Relaxed structures from a DFT study of CH3N(CH3)CH2CH2NCH adsorbed on Al-terminated Ni2Al3(10-11)

They can include metastable forms and reference structures, such as a clean host or a free molecule. Learned potentials proposed many of the starting structures, and made any amorphous part.

A slab (Al60C5H11N2Ni30), relaxed in rev-vdW-DF2 with the first 50 atoms held:
108
Lattice="11.7163 0 0 -5.5533 10.3166 0 0 0 25" pbc="T T F"
Al 5.361 1.13 6
Al 1.908 3.193 6
Al -1.546 5.256 6
Al 6.716 7.32 6
Al 3.262 9.383 6
Al 2.685 0.572 6.107
Al 8.154 1.882 6.054
Al -0.769 2.635 6.107
Al 4.7 3.946 6.054
Al 7.493 4.698 6.107
Al 1.246 6.009 6.054
Al 4.039 6.762 6.107
Al -2.208 8.072 6.054
Al 0.585 8.825 6.107
Al 6.055 10.136 6.054
Ni 9.837 0.777 7.418
Ni 6.383 2.841 7.418
Ni 2.929 4.904 7.418
Ni -0.524 6.967 7.418
Ni -3.978 9.031 7.418
Ni 7.162 0.221 7.528
Ni 3.708 2.284 7.528
Ni 0.254 4.348 7.528
Ni -3.2 6.411 7.528
Ni 5.063 8.474 7.528
Al 2.598 0.427 8.839
Al -0.856 2.49 8.839
Al 7.407 4.553 8.839
Al 3.953 6.617 8.839
Al 0.499 8.68 8.839
Al 5.391 1.179 8.892
Al 8.184 1.932 8.946
Al 1.937 3.243 8.892
Al 4.73 3.995 8.946
Al -1.517 5.306 8.892
Al 1.276 6.059 8.946
Al 6.746 7.369 8.892
Al -2.178 8.122 8.946
Al 3.292 9.433 8.892
Al 6.085 10.185 8.946
Ni 7.074 0.074 10.257
Ni 3.62 2.138 10.257
Ni 0.166 4.201 10.257
Ni -3.287 6.264 10.257
Ni 4.975 8.328 10.257
Ni 0.945 1.582 10.366
Ni 9.207 3.645 10.366
Ni 5.753 5.708 10.366
Ni 2.299 7.771 10.366
Ni -1.155 9.835 10.366
Al 4.653 3.861 11.633
Al -2.248 7.994 11.645
Al 2.607 0.446 11.713
Al 8.087 1.788 11.68
Al -0.839 2.514 11.736
Al 1.976 3.278 11.745
Al 7.427 4.582 11.692
Al -1.5 5.354 11.747
Al 1.184 5.892 11.675
Al 3.962 6.613 11.678
Al 0.506 8.698 11.702
Al 5.984 10.053 11.651
Al 5.415 1.216 11.805
Al 6.771 7.42 11.763
Al 3.296 9.471 11.786
Ni 5.667 5.545 13.148
Ni 2.199 7.578 13.118
Ni 0.829 1.398 13.174
Ni 6.431 2.977 13.215
Ni 9.118 3.473 13.169
Ni -1.252 9.669 13.239
Ni 9.836 0.836 13.299
Ni 2.957 4.987 13.291
Ni -0.449 6.995 13.281
Ni -3.925 9.121 13.279
Al 1.814 3.231 14.411
Al 4.557 3.703 14.407
Al 7.562 4.785 14.448
Al -1.433 5.153 14.425
Al 4.099 6.813 14.392
Al -2.371 7.744 14.39
Al 0.571 8.78 14.42
Al 2.706 0.664 14.485
Al 5.339 1.165 14.542
Al 8.051 1.803 14.545
Al -0.773 2.589 14.547
Al 6.699 7.312 14.47
Al 3.271 9.309 14.503
Al 5.9 9.905 14.451
Al 1.226 5.949 14.671
C 6.91 0.67 15.756
N 1.739 9.528 15.784
H 6.768 1.072 16.775
H 3.216 7.387 16.827
N 1.344 6.408 16.88
H -0.508 7.457 16.969
H 2.935 5.017 17.11
C 1.787 8.984 17.15
H 1.296 4.31 17.197
H -0.618 5.702 17.231
C 2.239 7.535 17.321
C -0.015 6.597 17.44
C 1.913 5.172 17.484
H 0.81 9.151 17.642
H 2.521 9.579 17.731
H 2.4 7.399 18.408
H 0.042 6.755 18.533
H 1.934 5.264 18.585

A slab (Al60C5H11N2Ni30), relaxed in rev-vdW-DF2 with the first 50 atoms held:
108
Lattice="11.7163 0 0 -5.5533 10.3166 0 0 0 25" pbc="T T F"
Al 5.361 1.13 6
Al 1.908 3.193 6
Al -1.546 5.256 6
Al 6.716 7.32 6
Al 3.262 9.383 6
Al 2.685 0.572 6.107
Al 8.154 1.882 6.054
Al -0.769 2.635 6.107
Al 4.7 3.946 6.054
Al 7.493 4.698 6.107
Al 1.246 6.009 6.054
Al 4.039 6.762 6.107
Al -2.208 8.072 6.054
Al 0.585 8.825 6.107
Al 6.055 10.136 6.054
Ni 9.837 0.777 7.418
Ni 6.383 2.841 7.418
Ni 2.929 4.904 7.418
Ni -0.524 6.967 7.418
Ni -3.978 9.031 7.418
Ni 7.162 0.221 7.528
Ni 3.708 2.284 7.528
Ni 0.254 4.348 7.528
Ni -3.2 6.411 7.528
Ni 5.063 8.474 7.528
Al 2.598 0.427 8.839
Al -0.856 2.49 8.839
Al 7.407 4.553 8.839
Al 3.953 6.617 8.839
Al 0.499 8.68 8.839
Al 5.391 1.179 8.892
Al 8.184 1.932 8.946
Al 1.937 3.243 8.892
Al 4.73 3.995 8.946
Al -1.517 5.306 8.892
Al 1.276 6.059 8.946
Al 6.746 7.369 8.892
Al -2.178 8.122 8.946
Al 3.292 9.433 8.892
Al 6.085 10.185 8.946
Ni 7.074 0.074 10.257
Ni 3.62 2.138 10.257
Ni 0.166 4.201 10.257
Ni -3.287 6.264 10.257
Ni 4.975 8.328 10.257
Ni 0.945 1.582 10.366
Ni 9.207 3.645 10.366
Ni 5.753 5.708 10.366
Ni 2.299 7.771 10.366
Ni -1.155 9.835 10.366
Al 1.192 5.938 11.647
Al -2.27 7.987 11.605
Al 6.007 10.059 11.631
Al 2.605 0.468 11.726
Al 5.439 1.218 11.745
Al 8.117 1.777 11.679
Al -0.816 2.519 11.719
Al 1.961 3.3 11.742
Al 4.656 3.851 11.651
Al 7.41 4.562 11.703
Al 3.958 6.643 11.717
Al 0.519 8.723 11.733
Al -1.503 5.339 11.765
Al 6.763 7.407 11.762
Al 3.319 9.468 11.795
Ni -1.312 9.634 13.134
Ni 9.903 0.884 13.211
Ni 0.875 1.369 13.245
Ni 9.12 3.479 13.173
Ni 5.631 5.529 13.181
Ni -0.494 7.002 13.239
Ni 6.46 2.897 13.269
Ni 2.992 4.981 13.257
Ni 2.153 7.621 13.267
Ni -3.967 9.113 13.258
Al -2.432 7.722 14.322
Al 5.296 1.124 14.402
Al 1.97 3.129 14.409
Al 1.091 5.703 14.425
Al 5.834 9.868 14.389
Al -0.711 2.659 14.487
Al 4.598 3.701 14.452
Al 7.53 4.78 14.453
Al -1.538 5.197 14.49
Al 4.042 6.819 14.493
Al 6.648 7.309 14.459
Al 0.449 8.767 14.497
Al 3.217 9.412 14.522
Al 2.726 0.498 14.614
Al 8.119 1.798 14.571
C 7.619 0.261 15.764
N 0.598 10.247 15.771
H -1.526 8.752 16.704
H 8.047 0.243 16.782
N 2.964 0.255 16.838
H -3.896 8.895 16.91
H 0.856 0.172 17.048
H 3.899 2.148 17.109
C 0.007 10.234 17.119
C -1.427 9.71 17.25
H 2.135 2.141 17.307
C -3.815 9.901 17.344
C 3.055 1.574 17.509
H 5.66 0.922 17.574
H 0.618 9.559 17.753
H -1.577 9.481 18.323
H -3.784 9.828 18.446
H 3.168 1.435 18.6

A slab (Al60C5H11N2Ni30), relaxed in rev-vdW-DF2 with the first 50 atoms held:
108
Lattice="11.7163 0 0 -5.5533 10.3166 0 0 0 25" pbc="T T F"
Al 5.361 1.13 6
Al 1.908 3.193 6
Al -1.546 5.256 6
Al 6.716 7.32 6
Al 3.262 9.383 6
Al 2.685 0.572 6.107
Al 8.154 1.882 6.054
Al -0.769 2.635 6.107
Al 4.7 3.946 6.054
Al 7.493 4.698 6.107
Al 1.246 6.009 6.054
Al 4.039 6.762 6.107
Al -2.208 8.072 6.054
Al 0.585 8.825 6.107
Al 6.055 10.136 6.054
Ni 9.837 0.777 7.418
Ni 6.383 2.841 7.418
Ni 2.929 4.904 7.418
Ni -0.524 6.967 7.418
Ni -3.978 9.031 7.418
Ni 7.162 0.221 7.528
Ni 3.708 2.284 7.528
Ni 0.254 4.348 7.528
Ni -3.2 6.411 7.528
Ni 5.063 8.474 7.528
Al 2.598 0.427 8.839
Al -0.856 2.49 8.839
Al 7.407 4.553 8.839
Al 3.953 6.617 8.839
Al 0.499 8.68 8.839
Al 5.391 1.179 8.892
Al 8.184 1.932 8.946
Al 1.937 3.243 8.892
Al 4.73 3.995 8.946
Al -1.517 5.306 8.892
Al 1.276 6.059 8.946
Al 6.746 7.369 8.892
Al -2.178 8.122 8.946
Al 3.292 9.433 8.892
Al 6.085 10.185 8.946
Ni 7.074 0.074 10.257
Ni 3.62 2.138 10.257
Ni 0.166 4.201 10.257
Ni -3.287 6.264 10.257
Ni 4.975 8.328 10.257
Ni 0.945 1.582 10.366
Ni 9.207 3.645 10.366
Ni 5.753 5.708 10.366
Ni 2.299 7.771 10.366
Ni -1.155 9.835 10.366
Al 4.647 3.897 11.628
Al 1.203 5.925 11.612
Al -2.256 7.984 11.625
Al 2.626 0.455 11.685
Al 8.106 1.785 11.65
Al -0.856 2.501 11.702
Al 7.404 4.585 11.729
Al 0.524 8.704 11.719
Al 6.007 10.03 11.673
Al 5.414 1.23 11.758
Al 1.961 3.285 11.758
Al -1.498 5.336 11.758
Al 4 6.694 11.814
Al 6.777 7.404 11.793
Al 3.319 9.467 11.775
Ni 0.858 1.429 13.135
Ni 9.081 3.474 13.164
Ni -0.537 7.041 13.228
Ni 2.168 7.538 13.2
Ni -3.884 9.145 13.184
Ni -1.228 9.648 13.153
Ni 9.904 0.83 13.281
Ni 6.451 2.898 13.261
Ni 2.955 4.963 13.273
Ni 5.572 5.541 13.335
Al 4.482 3.514 14.321
Al 0.989 5.683 14.332
Al 2.777 0.644 14.431
Al -2.384 7.875 14.425
Al 5.462 1.017 14.457
Al 8.074 1.664 14.465
Al -0.754 2.722 14.453
Al 1.855 3.149 14.463
Al 7.479 4.724 14.507
Al -1.652 5.271 14.461
Al 6.704 7.339 14.504
Al 0.585 8.769 14.502
Al 3.196 9.356 14.456
Al 6.067 10.082 14.528
Al 3.877 6.541 14.834
C 5.626 8.553 15.72
N 4.155 8.277 15.783
H 6.088 8.62 16.721
H 4.234 3.779 16.915
H 2.005 4.578 16.923
H 5.619 4.904 17.111
N 3.71 5.823 17.098
H 2.528 8.291 17.122
H 1.639 6.298 17.221
C 3.633 8.272 17.154
C 4.589 4.687 17.43
C 2.324 5.475 17.472
H 3.962 9.179 17.694
C 4.137 7.023 17.86
H 5.237 7.035 17.878
H 4.575 4.485 18.518
H 2.259 5.274 18.558
H 3.778 6.962 18.904
